DFT results

DFT-PBEsol run on Cs4AuCuAs2 (C2/m), at 8 GPa (remark: doubtful) finished: average ε∞ = 10.79, directionally averaged long-wavelength refractive index = 3.285
r2SCAN+D3(BJ)-ATM run on ordered In0.75Al0.25P (I-42m), (100) biaxial strain, ε = -1.6% finished: average ε∞ = 8.868, directionally averaged long-wavelength refractive index = 2.978